Computed values

In2S3 (indium sulfide) (space group R-3c) by HSE06 => calculated E_g^dir 1.70 eV, crystallographic density D_x 4.89 g/cm3, energy above the convex hull of competing phases 28 meV/atom; vs measured: In2S3 (β, I41/amd): smallest direct gap 2.0 eV (300 K, optical), density 4.613 g/cm³ (single crystal)